[r2SCAN meta-GGA] BaSbF7 (P21/c, #14): electrons per atom (filled shells, Ba 5p) = 5.9, band centre from the valence band top (filled shells, Ba 5p) = -9.54 eV, electrons per atom (filled shells, Sb 5s) = 0.6, band centre from the valence band top (filled shells, Sb 5s) = -8.80 eV, electrons per atom (filled shells, Sb 5p) = 0.8, band centre from the valence band top (filled shells, Sb 5p) = -5.78 eV
[r2SCAN shifted to the HSE06 gap with spin–orbit coupling] digold sulfide (Au2S) (Pn-3m, #224): direct absorption at 589 nm = 0.00 per μm, efficiency of an ideal solar cell 0.5 μm thick by direct absorption = 11.8 %
[r2SCAN meta-GGA] Mg2ZnS3 (Cc): bulk over shear modulus = 2.66, longitudinal sound speed = 6.04 km/s, transverse sound speed = 3.02 km/s, mean sound speed = 3.39 km/s, Debye temperature = 362 K, minimum lattice thermal conductivity = 0.87 W/(m K)
[r2SCAN+U] AgCuCo2F8 (Cmmm, #65): resistivity times mean free path along worst axis = 186 ×10⁻¹⁶ Ω m², spin polarisation of current = 100 %
[HSE06 hybrid DFT] Na2Tm2US6 (C2/m, #12) (remark: 4f levels left out): theoretical least direct gap = 2.86 eV
[r2SCAN meta-GGA] K2LiIrH6 (P-3m1, #164), 193Ir Mössbauer spectrum: isomer shift against Ir metal (Ir) = 0.22 mm/s
[r2SCAN shifted to the HSE06 gap] tungstia (WO3) (P4/nmm, #129): theoretical onset above band gap = 1.11 eV, onset of direct absorption at 10 per μm = 2.95 eV, direct absorption at 589 nm = 0.0081 per μm, efficiency of an ideal solar cell 0.5 μm thick by direct absorption = 6.7 %
[r2SCAN meta-GGA] Y6As5F (C2/m): field gradient Vzz (F) = -0.21 ×10²¹ V/m², field gradient's asymmetry (F) = 0.38
[r2SCAN meta-GGA] Ca2YAg2Al7 (R-3m): interband ε2 (0.5 eV) = 78, interband ε2 (0.75 eV) = 40, interband ε2 (1 eV) = 27, interband ε2 (1.25 eV) = 25, interband ε2 (1.5 eV) = 24, interband ε2 (2 eV) = 23
[r2SCAN meta-GGA] FrBi(SO4)2 (R-3, #148): nearest neighbours (S–O) = 1.45 Å, nearest neighbours (Bi–O) = 2.36 Å, nearest neighbours (Fr–O) = 3.21 Å
[r2SCAN+U shifted to the HSE06 gap] Ba3Cr2O6 (R-3c, #167): refractive index at long wavelengths = 2.06, electronic permittivity = 4.25, refractive index at 589 nm = 2.11, birefringence at long wavelengths = 0.093, birefringence at 589 nm = 0.109, Abbe number = 31
[r2SCAN meta-GGA] Ti3RhC (Cmcm): permittivity at 633 nm (ε1) = -0.57, permittivity at 633 nm (ε2) = 22